Computed values

orthorhombic europium(II) metaborate (EuB2O4) in Pccn, #56
functional: DFT (r2SCAN)
smallest principal value of the conduction-band effective mass tensor: 0.57 m_e
largest principal value of the conduction-band effective mass tensor: 0.83 m_e
interband spacing to the next-higher band at the electron band edge: 0.57 eV
minimum CB to CB+1 separation ΔE_min around the CBM: 0.42 eV
splitting between the spin-up and spin-down conduction band minima: 0.20 eV
m_h* along the lightest direction: 35.62 m_e